Q: What does transition-state theory on ωB97M-V//r²SCAN+rVV10 (no better than guessing on published processes) give for the initial uptake of tetrakis(ethylmethylamido)hafnium with no inhibitor on H-Si(100) (2×1, singly terminated dimer atoms) relative to a-SiO2 at a surface OH coverage of 4.1 nm⁻² (precursor pressure of 10 Pa) (remark: r2SCAN+rVV10 missed its lab check on sticking probabilities; first steps on ideal surfaces, not a film's selectivity; one patch of a glass that a learned potential made; the slab has a lower form; this approach missed its lab check on selectivity; uptake on SiO2 may be too high)?
A: The log10 of the uptake rate on H-terminated Si normalized to that on SiO2 at 150 °C is -6.3, the log10 of the uptake rate on H-terminated Si normalized to that on SiO2 at 250 °C is -6.4 and the log10 of the uptake rate on H-terminated Si normalized to that on SiO2 at 350 °C is -6.5.